Te–Ba pair (neutral atoms, isolated), lowest electronic state found, head-on collision, by centre-of-mass energy | scalar-relativistic MP2 (remark: not checked against measurements) | distance of closest approach r0 at E = 1000 eV: 0.751 Å | distance of closest approach r0 at E = 3000 eV: 0.538 Å